Calculated properties

BS (Fmm2), cell parameters taken from BSe by HSE06+BSE -> median energy of optical transitions 6.227 eV
K2MgIBr3 (Immm), under 1.5 GPa pressure by MGGAC -> median energy of optical transitions 9.643 eV
orthorhombic CsPbBr3 (Pnma), -0.8% uniaxial strain along [010] by rSCAN -> median energy of optical transitions 6.359 eV
TeO2H2 (P4/mmm), cell parameters taken from TeO2F2 by r²SCAN+D3(BJ) -> median energy of optical transitions 9.878 eV
Bi4Ge3O12 (I4/mmm), +3% uniaxial strain parallel to [110] by rev-vdW-DF2 -> median energy of optical transitions 6.078 eV, E_strain 6.662 meV/atom, longitudinal stress in uniaxial tension (+) or compression (−) 5.886 GPa
Mg3N2 (P-3m1) by DFT-PBEsol -> median energy of optical transitions 6.183 eV
Cu2B2S3Se (Pc) by DFT-r2SCAN -> median energy of optical transitions 5.663 eV
Hf2SnS5Se (P3m1) by r²SCAN+D3(BJ) -> median energy of optical transitions 5.245 eV
CaWSe4 (I4_1/a) by DFT-r2SCAN -> median energy of optical transitions 3.338 eV
Cs2LiAgBr2Cl2 (Pmm2) by DFT-r2SCAN -> median energy of optical transitions 9.664 eV
CaSnN2 (P4/nmm), cell parameters taken from CaZrN2 by DFT-PBEsol -> median energy of optical transitions 5.140 eV
CsScSe2 (Immm), under 8 GPa pressure by DFT-r2SCAN -> median energy of optical transitions 5.552 eV